| compound | case | functional | remark | result |
|---|---|---|---|---|
| SnO2 (P42/mnm) with Mo on 4.17% of the Sn sites (1.1×10²¹ cm⁻³) | periodic array of neutral dopants, at the undoped r2SCAN lattice, no spin-orbit coupling | HSE06 on r2SCAN geometries | not checked against measurements | dopant scattering potential for electrons (rms matrix element times cell volume, between states 0.65 Å⁻¹ apart and 1.50 eV from the band edge) 60 eV Å³ |
| SiGe (F-43m) with Sb on 3.7% of the Si sites (8.7×10²⁰ cm⁻³) | ordered alloy, periodic array of neutral dopants, at the undoped r2SCAN lattice, no spin-orbit coupling | TASK on r2SCAN geometries | not checked against measurements | dopant scattering potential for electrons (rms matrix element times cell volume, between states 1.07 Å⁻¹ apart and 0.12 eV from the band edge) 35 eV Å³ |